DFT results

α-cristobalite SiO2(101) with 4.9 Q3 silanols (single Si-OH) per nm², reaction O-La(iPrCp)2* + O3 → O-La(iPrCp)(iPrCpO3)* (oxidant's insertion; following O-H* + La(iPrCp)3 → O-La(iPrCp)2* + iPrCpH; the grafted La is bonded to two O and two OH of the surface), surface cell area 1.63 nm²; HSE06-D3(BJ)//r2SCAN+rVV10 (remark: not checked against measurements; an electron probably moves on adsorption; the reference surface relaxed to a lower form; the surface has already gained unpaired spins); precursor-state adsorption energy before reaction (negative = bound) -0.64 eV
Ge(100)-(2×1), with one H on each dimer atom, reaction Ge-H* + AlMe2(OiPr) → Ge-Me* + AlHMe(OiPr) (ligand's swap with surface hydrogen), 1.28 nm² cell; ωB97M-V//r2SCAN+rVV10 (remark: not checked against measurements); precursor-state adsorption energy before reaction (negative = bound) -0.68 eV; reaction energy from separated reactants to separated products 0.12 eV; reaction energy from separated reactants to adsorbed products, before desorption -0.48 eV; E_des of the gaseous product 0.60 eV